Calculated properties

Q: What does r²SCAN+SOC give for Zr2InTe4 [P2/m, no. 10]?
A: The N(E) within ~0.2 eV of EF is 0.449 states/eV per atom.